DFT results

[Pd(NH₃)(H₂O)₃]²⁺(aq), singlet with a square-planar ligand arrangement by B3LYP-D4/C-PCM with no outer waters → bond distance between Pd and the ammonia nitrogen 2.011 Å, shortest Pd–O(water) distance 2.052 Å, longest Pd–O(aqua) distance 2.081 Å